{"formula": "reaction SiHN(C(CH3)(NCH3))(CH3)* → SiN(C(CH3)(NCH3))(CH3)* + H* on Sc/Si-terminated ScSi(010) (axes c < a < b)", "xc": "harmonic transition-state theory on RPBE//rev-vdW-DF2", "remark": "the program warned about an electronic state", "base-10 logarithm of the forward reaction rate constant in s⁻¹ at 200 °C": 9.2, "base-10 logarithm of the forward reaction rate constant in s⁻¹ at 300 °C": 9.9, "base-10 logarithm of the forward reaction rate constant in s⁻¹ at 400 °C": 10.5, "log10 of the site-normalized backward rate constant in s⁻¹ at unit coverages, 300 °C": 7.4}